undercoordinated C atom with three Si neighbours near the interface of 4H-SiC/SiO₂ on the polar faces of the 4H-SiC, 0.8 Å into the 4H-SiC from interface 2, the C face, (000-1), of 4H-SiC against SiO2, total charge 0, reaction: C• + H2S → C-SH + H
functional: r2SCAN+rVV10
remark: one path at one site in one model; the bonds that change differ from those named; the end is hardly a minimum; not checked against measurements
reverse barrier: 0.00 eV
reaction energy (final less initial state): 2.27 eV